{"formula": "alpha-Mg3Bi2", "sg": "P-3m1", "xc": "HSE06 with spin-orbit coupling", "energy gap E_g from HSE06 with spin-orbit interaction [eV]": 0.00, "signed inversion gap at the HSE06 level (positive if normal, negative if inverted) [eV]": -0.17}